{"formula": "reaction cyclo[CCHCHCHCH]* → cyclo[CCCHCHCH]* + H* on Al/Sc-terminated Al3Sc(111) precovered with 13.8 Al per nm²", "case": "periodic surface cell of 1.16 square nanometres", "xc": "harmonic transition-state theory on RPBE//rev-vdW-DF2", "remark": "the surface itself rearranges; an adsorbed state may be short-lived", "log10 of the backward rate constant in site⁻¹ s⁻¹ at 300 °C and unit coverages": 7.4}
{"formula": "CaF2", "sg": "Fm-3m, cubic", "case": "Na on the Ca site (NaCa), charge -1, atom: F with 3 Ca at 2.30 Å and 1 Na at 2.43 Å, 2.4 Å from the defect", "xc": "r2SCAN meta-GGA", "net Bader charge on F in the ground state [e]": -0.84, "defect-induced change in the Bader charge on fluorine [e]": 0.01}
{"formula": "gas-phase reaction MoF6 + cyclo[NHSiH2NHSiH2] → Mo(NHSiH2NHSiH2F)F5", "case": "second reactant: a molecular model of a silazane ring of two Si; surface modeled: silicon nitride", "xc": "ωB97X-D3(BJ)", "distance between the Mo and F atoms of the reacting bond in the first reactant [angstrom]": 1.82, "Mo–F Mayer bond order in the first reactant (reacting bond)": 0.97, "Mo partial charge in the first reactant (Hirshfeld scheme) [e]": 1.15}
{"formula": "EI fragmentation IrCl3(OH) + e⁻ → [OH]⁺ + IrCl3 + 2e⁻ (gas phase)", "xc": "PBE0-D3(BJ)//ωB97X-D3(BJ)", "remark": "not checked against measurements", "thermochemical threshold at 0 K [eV]": 15.48}
{"formula": "rocksalt-structured AlN with 25% of its cation sites taken by Mg and 25% by Zr", "case": "zero external stress, random alloy modelled by one Al24Mg12Zr12N48 SQS", "xc": "DFT-LDA", "remark": "not checked against measurements", "a-axis lattice parameter [angstrom]": 4.256}
{"formula": "zircon (ZrSiO4)", "case": "Ar at an interstitial site (Ar_i)", "xc": "DD-RSH-CAM", "remark": "the guest may have taken a host atom's site; this charge state isn't settled", "Ar–Zr nearest-neighbour bond length for charge +2 [angstrom]": 2.53}
{"formula": "a-InGaZnO (In:Ga:Zn = 3:1:2)", "case": "Zn atom (bonded to 6 O at 2.05 to 2.42 Å), no defects, quench #6", "xc": "HSE06 on r2SCAN geometries", "remark": "such values missed their lab check; a learned potential made the glass", "nuclear quadrupole coupling constant C_Q of ⁶⁷Zn [MHz]": 12.8}
{"formula": "InP (F-43m) with Si on 6.25% of the P sites (1.2×10²¹ cm⁻³)", "case": "periodic array of neutral dopants, at the undoped r2SCAN+rVV10 lattice, no spin-orbit coupling", "xc": "r2SCAN meta-GGA", "remark": "not checked against measurements", "M_rms·V_cell for dopant scattering of holes (q = 0.76 Å⁻¹, states 0.25 eV from E_v) [eV Å³]": 130}
{"formula": "extra germanium atom in fluorosilicate glass (SiOF) with F content of 7%", "case": "q = +1, mean over supercells", "xc": "HSE06 on r2SCAN geometries", "remark": "not checked against measurements; the glass is a bond-switching model", "barrier to diffuse 10 Å from its lowest-energy site [eV]": 0.73}
{"formula": "scandium-doped HfO2 in the polar Pca2_1 phase, Sc on 6.25% of cation sites with compensating V_O on 1.56% of O sites", "case": "(111) layer biaxially strained by 0%, one Hf30Sc2O63 quasirandom cell, no configurational averaging", "xc": "r2SCAN+rVV10", "remark": "not checked against measurements", "a-axis lattice parameter [angstrom]": 5.221, "unit-cell parameter b [angstrom]": 5.015, "lattice parameter c [angstrom]": 5.063}
{"formula": "Rh(acac)2 adsorbed on B-precovered Rh(111) (23.5 B/nm²)", "case": "1.57 nm² cell, acac: acetylacetonate", "xc": "r2SCAN+rVV10//rev-vdW-DF2", "remark": "the same calculation in rev-vdW-DF2 missed its lab check on clean surfaces; the surface itself rearranges; the layer rearranges into a higher form than its reference, and a lower one may exist; the layer has a lower arrangement that the search missed; the search may have missed a lower arrangement of the layer; the slab's lower magnetic state isn't used", "reaction energy to form it from solid rhodium and gaseous CH4, H2O and H2 [eV]": 8.52}
{"formula": "a-Ga2O3", "case": "O atom (bonded to 3 Ga; 2.42 Å from the defect) at interstitial H (charge +1; as a hydroxyl; nearest metals Ga at 2.5 Å, Ga at 2.6 Å, Ga at 2.9 Å, Ga at 3.0 Å and Ga at 3.3 Å)", "xc": "r2SCAN meta-GGA", "remark": "such values missed their lab check; a learned potential made the glass", "¹⁷O quadrupole coupling C_Q (eQV_zz/h) [MHz]": 5.27, "asymmetry parameter η of the electric field gradient tensor": 0.48}